DFT results

(110) InSn$_3$Se$_4$ surface in P4/mmm, tetragonal, slab thickness = 11.8 Å
functional: LDA
remark: doubtful: it includes the strain energy of another functional's geometry
surface formation energy: 0.30 J m-2